Simulation summary

Compound  Space group  Theory  Centre of the most intense infrared absorption band [1/cm]  IR intensity of the most intense mode [km/mol]  Summed IR intensity ΣI_IR [km/mol]  Highest infrared-active longitudinal optical mode frequency [1/cm]
alpha-P3N5  #15  r2SCAN meta-GGA  1406  1896  14210  1537
Ag(NH3)Br  #11  r2SCAN+rVV10 and r2SCAN  3488  605  1840  3503
pseudowollastonite-type BaGeO3  -  r2SCAN meta-GGA  794  612  2607  869
MgCrF5  C2/c  r2SCAN+U and HSE06  607  669  2332  760
La4Ti5Si4O22  #12  r2SCAN+U and PBEsol+U  355  5147  39481  1181
LaBiV2O8  #119  r2SCAN meta-GGA  751  5761  14465  937
Ba2IrTaO6  #225  r2SCAN meta-GGA  550  7153  12233  712
La3AgGeS7  P63  r2SCAN meta-GGA  207  1558  5053  430
Cd2TeS  I-42d  r2SCAN+rVV10 and r2SCAN  246  374  945  288
WOI3  #136  r2SCAN+U+rVV10 and HSE06  484  7100  7670  696
Ag5(PO4)Se  #129  r2SCAN meta-GGA  970  2049  5026  1029
K2NaBP2  #12  r2SCAN+rVV10 and r2SCAN  1148  936  2529  1177
Sr5CaSe6  #12  r2SCAN+rVV10 and r2SCAN  145  535  2542  220
ZnGeO3  Amm2  r2SCAN meta-GGA  780  782  2703  892
Cu(SCN)2  #2  r2SCAN+rVV10 and HSE06  2159  2973  3354  2204
Sr2PdF6  #64  r2SCAN meta-GGA  299  375  1856  568